Simulation summary

According to HSE06 hybrid DFT, PaV3O6 [R3] has a calculated least direct gap of 1.21 eV. According to HSE06 hybrid DFT, RbZnScTe<sub>3</sub> [Cmcm, no. 63] has a calculated least direct gap of 1.73 eV. At the HSE06 hybrid DFT level, Pb4SeS3 [R-3m] shows a calculated least direct gap of 0.85 eV and a calculated band gap with spin-orbit coupling of 0.33 eV. According to HSE06 hybrid DFT, wolframite-type MgWO<sub>4</sub> has a calculated least direct gap of 4.95 eV. Experimentally, it has a band gap of 4.06 eV (wolframite, direct, optical absorption). At the HSE06 hybrid DFT level, HT-lithium cobalt oxide shows a calculated least direct gap of 4.32 eV. According to r²SCAN+D4, α-As2Te3 [C2/m] has a calculated least direct gap of 0.65 eV. Experiment gives it a band gap of 1.0 eV (monoclinic, 0 K). According to r²SCAN+U, MgCoF<sub>6</sub> [C2/m, no. 12] has a calculated least direct gap of 1.87 eV. At the HSE06 hybrid DFT level, InSiTe<sub>3</sub> [P-31m, no. 162] shows a calculated least direct gap of 1.26 eV. According to HSE06 hybrid DFT, SbSiSe3 [R-3] has a calculated least direct gap of 0.98 eV. According to HSE06 hybrid DFT, B<sub>4</sub>COCl<sub>6</sub> [R3m, no. 160] has a calculated least direct gap of 5.37 eV. At the HSE06 hybrid DFT level, ilmenite FeTiO3 [R-3] shows a calculated least direct gap of 2.44 eV, a density of 4.80 g/cm³ and an energy above competing phases of -4 meV/atom. In experiments on FeTiO3 (R-3), the density is 4.79 g/cm³ (ilmenite). At the HSE06 hybrid DFT level, Na<sub>2</sub>H<sub>4</sub>Te<sub>2</sub>O<sub>7</sub> [P-1, no. 2] shows a calculated least direct gap of 5.09 eV. At the HSE06 hybrid DFT level, K<sub>3</sub>AlO<sub>3</sub> [C2/m, no. 12] shows a calculated least direct gap of 4.62 eV. According to HSE06 hybrid DFT, CdInAsS [R3m] has a calculated least direct gap of 0.87 eV and a calculated band gap with spin-orbit coupling of 0.74 eV. According to HSE06 hybrid DFT, BaAlGe5O2N7 [P1] has a calculated least direct gap of 4.39 eV. At the LAK level, BeZnSi<sub>2</sub>P<sub>4</sub> [I-4, no. 82] shows a calculated least direct gap of 1.99 eV. At the HSE06 hybrid DFT level, PdThS<sub>2</sub> [P3m1, no. 156] shows a calculated least direct gap of 2.10 eV and a calculated band gap with spin-orbit coupling of 1.70 eV. According to HSE06 hybrid DFT, Y<sub>3</sub>NiGaS<sub>7</sub> [P6<sub>3</sub>, no. 173] has a calculated least direct gap of 2.95 eV. At the HSE06 hybrid DFT level, SrLi₂SiTe₄ [I-42m] shows a calculated least direct gap of 1.32 eV. At the HSE06 hybrid DFT level, NaCaYCdF<sub>8</sub> [I-4m2, no. 119] shows a calculated least direct gap of 7.55 eV. According to HSE06 hybrid DFT, Ca<sub>2</sub>MoO<sub>5</sub> [C2, no. 5] has a calculated least direct gap of 4.49 eV. At the r2SCAN meta-GGA level, rutile TiO<sub>2</sub> shows a calculated least direct gap of 2.22 eV. In experiments on it, the smallest direct gap is 3.2 eV (rutile). At the HSE06 hybrid DFT level, MgMn<sub>8</sub>Si<sub>10</sub>O<sub>30</sub> [P1, no. 1] shows a calculated least direct gap of 2.03 eV, a density of 3.58 g/cm³ and an energy above competing phases of 49 meV/atom. According to HSE06 hybrid DFT, realgar (As4S4) [P21/c] has a calculated least direct gap of 2.46 eV. At the HSE06 hybrid DFT level, chalcopyrite AgInS2 [I-42d] shows a calculated least direct gap of 1.47 eV. When it is measured, the band gap is 1.91 eV (chalcopyrite, 300 K, direct, photoconductivity). At the HSE06 hybrid DFT level, ZnBeO2 [Pna21] shows a calculated least direct gap of 4.79 eV. At the HSE06 hybrid DFT level, Bi<sub>3</sub>ScO<sub>6</sub> [Ia-3, no. 206] shows a calculated least direct gap of 3.29 eV. According to HSE06 hybrid DFT, C<sub>4</sub>H<sub>4</sub>N<sub>8</sub> [P2<sub>1</sub>/c, no. 14] has a calculated least direct gap of 4.26 eV. At the HSE06 hybrid DFT level, LiAl<sub>2</sub>Te<sub>3</sub>I [Cm, no. 8] shows a calculated least direct gap of 2.69 eV. At the HSE06 hybrid DFT level, CaY<sub>2</sub>Te<sub>4</sub> [P2/m, no. 10] shows a calculated least direct gap of 1.29 eV. According to HSE06 hybrid DFT, α-AgAlO<sub>2</sub> has a calculated least direct gap of 4.16 eV. According to HSE06 hybrid DFT, Gd<sub>3</sub>FeO<sub>6</sub> [Cmc2<sub>1</sub>, no. 36] has a calculated least direct gap of 4.57 eV, a density of 7.44 g/cm³ and an energy above competing phases of 3 meV/atom.